First-principles data

We ran r2SCAN on HgZn3SSe3 (Cm) (+1.2% (001) biaxial strain) and found that its volume is 24 A^3/atom. When VCrN (P-31m) is calculated with optB86b-vdW, the density of electronic states g(E) within roughly 0.4 eV on either side of the Fermi level is 0.926 states/eV per atom. When AgTaO3 (silver tantalate) (C2/m) is calculated with r2SCAN (remark: doubtful: two programs disagree under PBEsol), the imaginary refractive index (193 nm) is 1.191. We ran TASK on Cd4HgS4Te (Imm2) and found that its me* is 0.18 m₀. We ran rVV10 on ZrPtS4 (P2/m) and found that its calculated band gap Eg is 0.6 eV. We ran r2SCAN on Pb3S2Te (P63mc) and found that its calculated Eg^dir is 1.899 eV. When Mn2CuGa (P4/mmm) is calculated with PBEsol, the formation enthalpy is 0.0 eV per atom. When VFeCoPd (Pmmm) is calculated with r2SCAN (remark: doubtful), the formation enthalpy is -0.1 eV per atom. We ran HSE06+D3(BJ) on C4N5S3 (P-1) (uniaxial strain ε = +2% along [010]) and found that its calculated band gap Eg is 0.0 eV. We ran HISS+SOC on AlSbSSe3 (P1) and found that its calculated Eg^dir is 2.998 eV. We ran r2SCAN on Cd2Al (Immm) (on the lattice of Ag2Al) (remark: doubtful: a control may not isolate what it is meant to, or may not be quite as described) and found that its density of electronic states g(E) within roughly 0.4 eV on either side of the Fermi level is 0.365 states/eV per atom. When LiNbO3-type ZnSnO3 (R3c) (+1.5% biaxial strain in the (11-20) plane, other dimensions held) is calculated with PBEsol+D3(BJ) (remark: doubtful), the mh* (harmonic average over directions) is 2.677 m₀.